| crystal | space group | case | method | remark | result |
|---|---|---|---|---|---|
| an extra Ag atom in organosilicate glass (SiCOH) with CH2 as a quarter of its bridges | - | Fermi level at mid-gap | PBEsol on r2SCAN geometries | not checked against measurements; the glass is a bond-switching model | most stable charge state 1 e |
| aluminum arsenide | F-43m | S_As at the Al core of the 90° Shockley partial dislocation, Burgers vector 1/6⟨112⟩, line along ⟨110⟩, glide plane (111), core structure: glide set, with the double-period reconstruction, one defect per 16.1 Å of line | HSE06 on r2SCAN geometries | not checked against measurements | ground-state charge of the core-segregated defect with EF at the middle of the band gap 1 e; equilibrium charge state q in the bulk for EF = E_VBM + Eg/2 1 e |
| silicon | Fd-3m | Sb at an Si lattice site, negative Frank partial (vacancy type),, Burgers vector 1/3⟨111⟩, line along ⟨110⟩, fault plane (111), core structure: 5/7 ring, with every atom fourfold, one defect per 15.4 Å of line | HSE06 on r2SCAN geometries | not checked against measurements | ground-state charge of the core-segregated defect with EF at the middle of the band gap 1 e; equilibrium charge state q in the bulk for EF = E_VBM + Eg/2 1 e |
| Ta_i in amorphous SiO2 | - | Fermi level at mid-gap | PBEsol on r2SCAN geometries | not checked against measurements; a learned potential made the glass | most stable charge state 1 e |